{"compound": "BaFeMo2O8", "space_group": "C2/m", "method": "r²SCAN+U", "crystallographic density Dx [g/cc]": 4.15}
{"compound": "Rb2MoCl6", "space_group": "R-3m, no. 166", "method": "r²SCAN+U+rVV10", "crystallographic density Dx [g/cc]": 3.27}